Simulation summary

crystal  symmetry  system  theory  result
Hf5Ru6Sn  Immm  neutral Ru vacancy (14-fold site), 24-atom cell  DFT-r2SCAN  avg. 1NN radial relaxation around the defect (+ outward, − inward) -0.021 Å; largest host-atom relaxation distance 0.089 Å
Y2NiSi2  C2/m  -  SevenNet-l3i5 (machine-learned potential)  lowest zone-center optical phonon frequency (negative if imaginary) 77.27 cm-1